Computed values

tetragonal NbMnNi2Sb2 (P-4m2) | r2SCAN+rVV10 | atomic volume 17 Å3/atom
rhombohedral PbCdS2 (R-3m) | r2SCAN+rVV10 | mass per unit volume 6.94 g/cm^3 | ΔE vs. competing phases 34 meV atom⁻¹ | atomization energy per atom 3.34 eV/atom
monoclinic Gd2MgTiO6 (P21/c) | DFT (r2SCAN) | mass per unit volume 6.95 g/cm^3 | ΔE vs. competing phases -8 meV atom⁻¹ | atomization energy per atom 6.68 eV/atom
trigonal Gd2NBr2 (P3m1) | r2SCAN+rVV10 | mass per unit volume 7.03 g/cm^3 | ΔE vs. competing phases -9 meV atom⁻¹ | atomization energy per atom 5.20 eV/atom | total DOS at the Fermi energy 0.15 per eV per atom
orthorhombic K2MnTe2 (Ibam) | DFT (r2SCAN) | ΔH_f -1.1 eV/atom
monoclinic CaBrCl (P21/c) | DFT-PBE | mass per unit volume 2.39 g/cm^3 | ΔE vs. competing phases 4 meV atom⁻¹ | atomization energy per atom 3.83 eV/atom
hexagonal Sc3NiAl3Si2 (P-62m) | DFT (r2SCAN) | magnetic moment per atom 0.0 μ_B/atom
GePOBr7 (R3) | r2SCAN+D4 | mass per unit volume 3.29 g/cm^3 | ΔE vs. competing phases 25 meV atom⁻¹
monoclinic Mn2O(PO4) (C2/c) | r2SCAN+U | magnetic moment per atom 0.0 μ_B/atom
tetragonal LiH4BO4 (I-4) | r2SCAN+rVV10 | calculated bandgap 5.7 eV
SrCd4O5 (I4/m) | hybrid DFT (HSE06) | magnetic moment per atom 0.0 μ_B/atom
triclinic Na2Fe3O6 (P-1) | DFT (r2SCAN) | calculated smallest direct band-gap energy E_g,dir 0.99 eV
tetragonal K2UO4 (I4/mmm) | r2SCAN+rVV10 | mass per unit volume 5.15 g/cm^3 | ΔE vs. competing phases -62 meV atom⁻¹ | atomization energy per atom 5.62 eV/atom
rhombohedral CaLa6Zr6F44 (R3) | PBE0 | calculated smallest direct band-gap energy E_g,dir 9.40 eV | mass per unit volume 3.31 g/cm^3
tetragonal LuAgS2 (I41md) | DFT (r2SCAN) | atomic volume 21 Å3/atom
tetragonal Mn2TeO6 (P42/mnm) | DFT (r2SCAN) | mass per unit volume 5.69 g/cm^3 | ΔE vs. competing phases 47 meV atom⁻¹ | atomization energy per atom 4.52 eV/atom [experimental value: density = 5.72 g/cm³ (trirutile, powder, X-ray density)]
orthorhombic RbCd2SnP3 (Ama2), NSP calculation | DFT (r2SCAN) | ΔH_f -0.3 eV/atom
trigonal NaLi2YSb2 (P-3m1) | hybrid DFT (HSE06) | ΔH_f -0.9 eV/atom
monoclinic BiAsO3 (P21/m) | DFT-PBE | magnetic moment per atom 0.0 μ_B/atom
triclinic AgScS2 (P1), NSP calculation | DFT (r2SCAN) | atomic volume 21 Å3/atom
tetragonal ordered Hf0.25Ti0.75O2 (P-4m2) | hybrid DFT (HSE06) | calculated bandgap 3.7 eV
tetragonal Cs2GaH4I (I-42m) | DFT (r2SCAN) | ΔH_f -0.6 eV/atom
orthorhombic LiNiO2 (Pmmn) | r2SCAN+U | weight fraction released as O2 in the first step 8.2 %
orthorhombic LiLaS2 (Pna21) | DFT (r2SCAN) | magnetic moment per atom 0.0 μ_B/atom
OsC2O2I3 (P1) | r2SCAN+D3 | magnetic moment per atom 0.0 μ_B/atom
tetragonal Li2BaMn2As3 (P-4m2) | DFT (r2SCAN) | magnetic moment per atom 1.1 μ_B/atom
orthorhombic Sr3SiH2 (Pnma) | DFT (r2SCAN) | ε_∞ (r2SCAN) 10.10
rhombohedral La2Rh3Zn14 (R-3m) | DFT (r2SCAN) | magnetic moment per atom 0.0 μ_B/atom
Ca6Bi2O9 (P2) | DFT (r2SCAN) | mass per unit volume 5.03 g/cm^3 | ΔE vs. competing phases 70 meV atom⁻¹ | atomization energy per atom 5.10 eV/atom
rhombohedral LiLu2SbO6 (R3) | hybrid DFT (HSE06) | calculated smallest direct band-gap energy E_g,dir 5.46 eV | mass per unit volume 7.60 g/cm^3
Hf3Co2RuSn3 (P-62m) | DFT (r2SCAN) | atomic volume 18 Å3/atom
SCl4 (I-43m) | DFT (r2SCAN) | ΔH_f -0.3 eV/atom